First-principles data

Crystal & Space group & System & Theory & Result \\
\hline
Sr2Zn4GeSi3 & P-4m2 & - & DFT (PBEsol) & computed band gap 0.00 eV \\
CsSrBi & P4/nmm & at 3 GPa & HSEsol & computed E_g^dir 1.621 eV; reciprocal of the direction-averaged inverse hole effective mass 0.775 m₀; median photon energy of the optical transitions 3.813 eV \\
AgAl2S4 & P-42m & +1% biaxial strain in the (001) plane & r2SCAN+D3(BJ)-ATM & density of states N(E) averaged over approximately E_F ± 0.2 eV 0.628 states/eV per atom; total energy per atom referenced to zero strain 1.347 meV per atom; average in-plane stress (σ_xx + σ_yy)/2 (tensile > 0) 0.880 GPa \\
HfTa5Si4 & P4/m & - & r2SCAN meta-GGA & enthalpy of formation -0.64 eV/atom \\